First-principles data

With r²SCAN, from the optical spectrum, we obtain for LiMgIn₂ in P4/mmm, No. 123 a free-carrier plasma frequency ωp of 8.16 eV.
Calculations on Li₁₅Cu₈Sn₆ in Fm3̄m, No. 225 with r²SCAN, from the optical spectrum yield a free-carrier plasma frequency ωp of 3.92 eV.
With r²SCAN, from the optical spectrum, we obtain for BaGe₃ in P6₃/mmc, No. 194 a free-carrier plasma frequency ωp of 5.64 eV.
With r²SCAN+rVV10, from the optical spectrum, we obtain for GaSi2N2 in P-3m1 a free-carrier plasma frequency ωp of 5.68 eV.
With r²SCAN, from the optical spectrum, we obtain for RbSrRh₄As₄ in Cmmm, No. 65 a free-carrier plasma frequency ωp of 3.46 eV.
With PBEsol, from the optical spectrum, we obtain for InWO₃ in Pm3̄m, No. 221 (wavelength: 633, thickness: 200) a free-carrier plasma frequency ωp of 5.16 eV.
With r²SCAN, from the optical spectrum, we obtain for LiPdAl₂ in Fm3̄m, No. 225 a free-carrier plasma frequency ωp of 7.27 eV.
With r²SCAN, from the optical spectrum, we obtain for Sr₂Mg₃In in P6₃/mmc, No. 194 a free-carrier plasma frequency ωp of 3.01 eV.